formula	system	theory	remark	result
polar Pca2₁ phase of Hf0.5Zr0.5O2 with 12.5 cat.% In and 12.5 cat.% Nb	zero stress, single Hf12Zr12In4Nb4O64 SQS, homogeneous polarization switching via the tetragonal phase	DFT-r2SCAN	not checked against measurements	polarization reversal barrier 46.9 meV per formula unit; energy of the switched state referenced to the as-built state, dopants staying on the same sites -1.1 meV per formula unit; spontaneous polarization P_s (half the switched charge along c) 50.2 μC/cm²
Pca2_1 ZrO2:(Gd,Ce) with 6.25% Gd and 3.12% Ce on the cation sublattice and 1.56% charge-compensating V_O on the O sublattice	stress-free, single Zr29Gd2CeO63 special quasirandom structure, collective polarization reversal through the Pbcm intermediate with oxygen crossing the cation planes	r2SCAN+rVV10	not checked against measurements	polarization reversal barrier 129.4 meV per formula unit; energy of the switched state referenced to the as-built state, dopants staying on the same sites 16.9 meV per formula unit; spontaneous polarization P_s (half the switched charge along c) 68.1 μC/cm²
Sc-doped polar orthorhombic ZrO2 (Pca2₁) with Sc on 6.25% of cation sites and charge-compensating vacancies on 1.56% of O sites	(001) film, in-plane biaxial strain -2%, a single quasi-random Zr30Sc2O63 configuration, best (lowest) unconstrained path found for reversing P in 32 f.u.	HSE06 on r2SCAN+rVV10 geometries	not checked against measurements; the path passes a structure below both polar states	polarization reversal barrier 28.8 meV per formula unit
Fe-doped polar orthorhombic Hf0.5Zr0.5O2 (Pca2₁) with Fe on 12.5% of cation sites and charge-compensating vacancies on 3.12% of O sites	zero stress, single Hf14Zr14Fe4O62 SQS, homogeneous polarization switching via the tetragonal phase	DFT-PBEsol	not checked against measurements	polarization reversal barrier 68.8 meV per formula unit; energy of the switched state referenced to the as-built state, dopants staying on the same sites 59.7 meV per formula unit; spontaneous polarization P_s (half the switched charge along c) 43.0 μC/cm²